TiV4W3 (space group P4/mmm); r2SCAN; magnitude of the V quadrupole coupling constant 2.19 MHz; V NQR frequency ν_NQR (highest line) 0.420 MHz
CaMg2SbN (space group #123); r2SCAN; magnitude of the Mg quadrupole coupling constant 19.6 MHz; Mg NQR frequency ν_NQR (highest line) 5.88 MHz; Sb-site V_zz 18.2 ×10²¹ V/m²; η_Q(Sb) 0.00; magnitude of the Sb quadrupole coupling constant 239 MHz; Sb NQR frequency ν_NQR (highest line) 71.8 MHz
CaLaGaO4 (space group #62); r2SCAN; magnitude of the La quadrupole coupling constant 64.7 MHz; La NQR frequency ν_NQR (highest line) 13.8 MHz; Ga-site V_zz -5.99 ×10²¹ V/m²; η_Q(Ga) 0.12; magnitude of the Ga quadrupole coupling constant 24.8 MHz; Ga NQR frequency ν_NQR (highest line) 12.4 MHz
NiTiTe2 (space group #53); r2SCAN+rVV10; magnitude of the Ti quadrupole coupling constant 23.9 MHz; Ti NQR frequency ν_NQR (highest line) 5.10 MHz
Y5Ni2Ge (space group #140); r2SCAN; magnitude of the Ge quadrupole coupling constant 7.27 MHz; Ge NQR frequency ν_NQR (highest line) 1.21 MHz
TaVGe (space group #189); r2SCAN; magnitude of the V quadrupole coupling constant 2.75 MHz; V NQR frequency ν_NQR (highest line) 0.581 MHz
Sr2NiCuAl4 (space group #38); r2SCAN; magnitude of the Cu quadrupole coupling constant 10.3 MHz; Cu NQR frequency ν_NQR (highest line) 5.71 MHz
SrCuPu2N4 (space group #63); r2SCAN; magnitude of the Cu quadrupole coupling constant 2.73 MHz; Cu NQR frequency ν_NQR (highest line) 1.40 MHz
C9H9CrNO7 (space group #9); r2SCAN+rVV10; magnitude of the Cr quadrupole coupling constant 13.6 MHz; Cr NQR frequency ν_NQR (highest line) 6.82 MHz
Y4N2S (space group C2/m); r2SCAN; magnitude of the S quadrupole coupling constant 3.26 MHz; S NQR frequency ν_NQR (highest line) 1.75 MHz
Ca3Ga4Ge2 (space group P-62m); r2SCAN; magnitude of the Ge quadrupole coupling constant 70.6 MHz; Ge NQR frequency ν_NQR (highest line) 11.8 MHz
KNaLaTaO5 (space group #129); r2SCAN; magnitude of the Na quadrupole coupling constant 1.53 MHz; Na NQR frequency ν_NQR (highest line) 0.765 MHz; La-site V_zz 0.65 ×10²¹ V/m²; η_Q(La) 0.00; magnitude of the La quadrupole coupling constant 3.25 MHz; La NQR frequency ν_NQR (highest line) 0.697 MHz